First-principles data

HSE06 on r²SCAN geometries run on a-Ga-Zn-O (cation ratio Ga:Zn = 1:5), Zn atom (with a share of the trapped electrons; neighbours O at 1.96 and 2.05 Å; nearest metal Zn at 2.41 Å; 4.02 Å from the defect) at interstitial H (charge -1; as a hydroxyl; nearest metals Zn at 2.4 Å, Zn at 2.4 Å, Zn at 2.6 Å, Zn at 2.6 Å and Zn at 2.7 Å) (remark: such values missed their lab check; a learned potential made the glass; metals trap two of the electrons, and in HSE06 such forms are almost never as stable as charge +1; includes a lasting rearrangement of the glass; the sign means little, as η is near 1) finished: ⁶⁷Zn quadrupolar coupling constant C_Q = 39.9 MHz, quadrupole asymmetry parameter η = 0.92
RPBE-D3//r²SCAN+rVV10 run on GaMe3 adsorbed on bare monoclinic HfO2(-111), not dissociated, surface concentration 0.76E14 cm-2 (remark: not checked against measurements) finished: adsorption energy (negative if bound) = -1.09 eV
HSE06 run on oxygen interstitial (O_i) in amorphous Ga-Zn oxide with Ga:Zn = 5:1, at a site where it rests at charge 0 as a peroxide ion, with O bonded to Ga at 1.87 Å, and O bonded to Ga at 1.87 Å, Ga at 2.11 Å, Fermi level at the conduction band minimum, against ½O2 (remark: a learned potential made the glass; not checked against measurements, and a related check on crystals missed; one site in one model) finished: E_f (q = 0) = 1.37 eV
B2GP-PLYP-D3(BJ)//ωB97X-D3(BJ) run on gas-phase dissociation Ir(MeCp)(cod) → Ir(MeCp) + cod, cod: 1,5-cyclooctadiene (remark: not checked against measurements) finished: BDE(0 K) = 5.71 eV